TiHfCN(110) surface (P4/mmm), 11.0 Å slab
functional: DFT-PBEsol
E_vac − E_F: 3.08 eV

ZrNbB₂ (C2), B-site C (9-fold site), sublattice concentration 1/14
functional: DFT-PBEsol
substitutional energy: 0.87 eV